ordered Sn0.5Si0.5O2 in P21, #4, -0.5% isotropic strain within the (010) plane / GGA-PBEsol / mean electron mass: 0.52 m_e
BaTe2 (barium ditelluride) in I4/mcm, #140 / GGA-PBEsol (remark: doubtful: the gap is so narrow that the bands may be inverted) / mean electron mass: 0.34 m_e
Ga2InLuO6 in R3, #146 / SCAN / mean electron mass: 0.28 m_e
HfSn3Se6S2, sheet, -0.75% biaxial strain in its plane / r²SCAN / mean electron mass: 0.31 m_e
Ti2SnMnO6 in R3, #146 / GGA-PBEsol (remark: doubtful) / mean electron mass: 2.41 m_e
TiSn2Pb3O9 in Pm, #6 / GGA-PBEsol / mean electron mass: 0.44 m_e
In2GaYN4 in Pm / r²SCAN / mean electron mass: 0.14 m_e
ordered Al0.5Sc0.25In0.25N in R3m, #160 / LDA (VWN) / mean electron mass: 0.56 m_e